{"formula": "delta′-dititanium nitride", "case": "(110)-oriented surface, 4.4 Å film", "xc": "DFT (PBEsol)", "electronic density of states near the Fermi level (within about 0.2 eV) [states/eV per atom]": 1.253}
{"formula": "Ti₃WCN", "sg": "Imm2", "case": "(010)-oriented surface, 8.6 Å film", "xc": "DFT (PBE)", "electronic density of states near the Fermi level (within about 0.2 eV) [states/eV per atom]": 0.798}
{"formula": "LaTe₃ (lanthanum tritelluride)", "sg": "Cmcm", "case": "ultrathin sheet, 2 layers", "xc": "PBE+D3(BJ)", "remark": "doubtful", "electronic density of states near the Fermi level (within about 0.2 eV) [states/eV per atom]": 0.258}
{"formula": "PdAs₂ (palladium diarsenide)", "sg": "I4/mmm", "case": "ultrathin sheet, 2 layers", "xc": "rev-vdW-DF2", "remark": "doubtful", "electronic density of states near the Fermi level (within about 0.2 eV) [states/eV per atom]": 0.403}
{"formula": "hafnium zirconium nitride (HfZrN₂)", "sg": "P4/mmm", "case": "(110)-oriented surface, 4.6 Å film", "xc": "DFT (PBEsol)", "electronic density of states near the Fermi level (within about 0.2 eV) [states/eV per atom]": 0.620}
{"formula": "Cu-Sn compound Cu₃Sn", "sg": "P6₃/mmc", "xc": "DFT (PBEsol)", "electronic density of states near the Fermi level (within about 0.2 eV) [states/eV per atom]": 0.257}
{"formula": "rock-salt niobium carbide", "sg": "Fm3̄m", "xc": "LDA+SOC", "electronic density of states near the Fermi level (within about 0.2 eV) [states/eV per atom]": 0.372, "Fermi-surface average of v_F [10⁵ m/s]": 7.976}
{"formula": "Au-Ag-Pd compound Au₂AgPd", "sg": "P6̄m2", "case": "(112̄0)-oriented surface, 7.2 Å film", "xc": "r2SCAN meta-GGA", "electronic density of states near the Fermi level (within about 0.2 eV) [states/eV per atom]": 0.489}
{"formula": "gallium-I", "case": "(001)-oriented surface, 11.2 Å film", "xc": "rSCAN", "electronic density of states near the Fermi level (within about 0.2 eV) [states/eV per atom]": 0.218}
{"formula": "TiGeSi", "sg": "F222", "case": "(110)-oriented surface, 8.5 Å film", "xc": "DFT (PBEsol)", "electronic density of states near the Fermi level (within about 0.2 eV) [states/eV per atom]": 0.569}
{"formula": "Pd₂GeSi", "sg": "Pmn2₁", "xc": "DFT-LDA", "electronic density of states near the Fermi level (within about 0.2 eV) [states/eV per atom]": 0.269}
{"formula": "Ba-Sr compound BaSr", "sg": "Cmmm", "xc": "DFT (PBEsol)", "electronic density of states near the Fermi level (within about 0.2 eV) [states/eV per atom]": 1.106, "Fermi-surface average of v_F [10⁵ m/s]": 3.284}